DFT results

Within AM05, SbAs (R3m) (remark: doubtful: the cell and its end members may not have kept one structure) is found to have a ΔH_mix from the R-3m end members Sb and As of -12.28 meV per atom.